Task: estimate the rev-vdW-DF2 result for atomic carbon occupying a subsurface interstice of aluminum/ruthenium-terminated RuAl(110) (1.3 C nm⁻², minimum-energy site for 2.15 Å ≤ depth ≤ 4.3 Å).
Answer: lowest of three vibrational eigenfrequencies with only the C atom free to move 545 1/cm, middle of the three vibrational frequencies of C (host atoms fixed) 554 1/cm and highest of the three vibrational frequencies of C (host atoms fixed) 803 1/cm